Calculated properties

Within r²SCAN+rVV10, a surface Ge atom (bonded to Cl and 2 Ge, and to O of the adsorbate; 1.0 Å below the adsorbate-free surface's top heavy atom) beside reacted RuO4 (inserted into a surface bond) on Ge(100)-(2×1), with one Cl on each dimer atom (coverage 0.78 per nm²) (remark: other products may be lower) is found to have a d_Ge-Cl of 2.15 Å, a smallest bond length d(Ge–Ge) of 2.45 Å, a Ge-Ge bond length (max) of 2.71 Å and an interatomic distance of the Ge-O bond (substrate to adsorbate) of 1.81 Å.